According to AM05, cubic CoCr2 in Fd-3m, #227 has a formation energy of 0.28 eV/atom. According to r²SCAN, MgHg3S2Se2 in R3m has a formation energy of -0.42 eV/atom. At the PET-OMat-S (machine-learned potential) level, tetragonal AuCuZr2 in P4/mmm, #123 (remark: doubtful: it relaxed to a cell whose proportions differ from the given one's by over 8%) shows a formation energy of -0.31 eV/atom. According to HSE, Ti3V3C4Si2 in P3m1 (remark: doubtful: it includes the strain energy of another functional's geometry) has a formation energy of -0.80 eV/atom. At the GGA-PBEsol level, monoclinic ordered In0.2Sc0.2Ga0.2Al0.4N in Cm, #8 shows a formation energy of -0.98 eV/atom. According to SG4, monoclinic ordered SrZn0.5Cd1.5GeSi in C2, #5 has a formation energy of -0.30 eV/atom. According to SCAN, K2AlH5 in P4/mmm (remark: doubtful: it includes the strain energy of another functional's geometry) has a formation energy of -0.33 eV/atom. According to r²SCAN, rhombohedral AgBr2Li4N in R-3m, #166 has a formation energy of -0.81 eV/atom.